Computed values

compound  space group  system  method  remark  result
bixbyite indium sesquioxide  #206  Y substituting for In (Y_In), charge +1, spin 1/2, on the In site with 6 O at a mean 2.19 Å, about C2 symmetry, nucleus: In with 5 O at 2.10 to 2.20 Å, 2.53 Å from the atom with the most spin, mean of 2 alike  DFT-HSE06  -  quadrupolar coupling constant CQ of ¹¹⁵In -124 MHz; asymmetry parameter η 0.83; Voronoi atomic spin population ρ -0.003 electrons; site-projected net spin of s character (PAW sphere) -0.005 electrons; net p-electron spin within the atom's projector augmented-wave sphere -0.004 electrons; atomic d spin population ρd (PAW sphere) 0.004 electrons
IGZO  #10  P substituting for O (P_O), Ga and Zn ordered in rows, charge 0, spin 1/2, on the O site with 2 Ga and 2 Zn at a mean 2.03 Å, about Cs symmetry, nucleus: In with 6 O at 2.13 to 2.24 Å, 3.44 Å from the atom with the most spin  DFT-HSE06  this charge is never the stable one  quadrupolar coupling constant CQ of ¹¹⁵In 170 MHz; asymmetry parameter η 0.80; Voronoi atomic spin population ρ 0.001 electrons; site-projected net spin of s character (PAW sphere) -0.001 electrons; net p-electron spin within the atom's projector augmented-wave sphere -0.001 electrons
m-hafnium dioxide  -  In substituting for Hf neighboring an O vacancy (In_Hf–V_O), charge 0, spin 1/2, on the O site with 3 Hf at a mean 2.08 Å, about C1 symmetry, nucleus: In with 5 O at 2.12 to 2.32 Å, part of the defect and with the most spin  DD-PBE0 on HSE06 geometries  this charge is never the stable one  quadrupolar coupling constant CQ of ¹¹⁵In -133 MHz; Voronoi atomic spin population ρ 0.326 electrons